DFT results

- zircon (ZrSiO4), F_O defect, at the chemical potential limit most favorable to the defect: r2SCAN with HSE06 band edges charge-state +1 formation energy (EF at the VB maximum) -3.30 eV, charge-state 0 formation energy (EF at the VB maximum) 1.97 eV, charge-state -1 formation energy (EF at the VB maximum) 7.49 eV
- Ni0.75Ge0.25O (Fm-3m), random alloy: r2SCAN+U (remark: The cell didn't keep the structure that is given, since its atoms moved up to 1.4 Å from their sites and it was strained by 12%, so its values are those of a distorted form) average Ni–O bond length 2.23 angstrom, average Ge–O bond length 2.53 angstrom
- monoclinic lanthanum vanadate, H_i defect: r2SCAN with HSE06 band edges (+1/0) thermodynamic transition level above the valence band edge 3.81 eV, (+1/0) thermodynamic transition level below the conduction band edge 1.34 eV, (0/-1) thermodynamic transition level above the valence band edge 4.75 eV, (0/-1) thermodynamic transition level below the conduction band edge 0.40 eV
- Zr3O3N2 (Cmcm), V_O defect, 8f site at (0, 0.04, 0.12), most favorable growth conditions for the defect: r2SCAN with HSE06 band edges (remark: further charges may be stable) midgap formation energy 1.26 eV
- BaMgIn11(0 0 1) surface (C2/m), top layer half a plane of BaIn2, then 2 In: DFT (r2SCAN) directionally averaged tensile surface stress 0.2 N/m
- beta-silicon nitride (P63/m), nearest-neighbor Si_N–Si_N pair: PBE0 (remark: Si_N–Si_N(-4) may not be converged; some electrons of Si_N–Si_N(-4) may be the host's own) (-2/-4) thermodynamic transition level above the valence band edge 5.87 eV
- NdCo12B6(10-11) surface (R-3m), top layer 2 Co, then Co and, on the other side, top layer Nd, then 2 Co: DFT (r2SCAN) surface energy γ̄ (mean of top and bottom surfaces) 2.52 J m-2, half the trace of the mean surface stress tensor (tensile positive) 1.6 N/m
- barium digermanate (Cmce), Cl_O defect, Wyck. 8e, frac. coords [0.25, 0.25, 0.25]: r2SCAN with HSE06 band edges (+1/0) thermodynamic transition level above the valence band edge 3.88 eV, (+1/0) thermodynamic transition level below the conduction band edge 0.02 eV